DFT results

Formula	System	Functional	Remark	Ground-state QTAIM charge of Al [e]	QTAIM charge of Al in the presence of the core hole, including the hole's charge [e]
a-Al$_2$O$_3$ (7.2 F/nm²)	surface Al atom (bonded to F and 4 O, and to I of the adsorbate; 1.9 Å below the adsorbate-free surface's top heavy atom) beside intact adsorbed SiH2I2, adsorbed at an areal density of 0.90/nm²	r2SCAN on r2SCAN+rVV10 geometries	one small patch, and a learned potential made the glass; the surface is metastable, as it has a lower form	2.50	2.82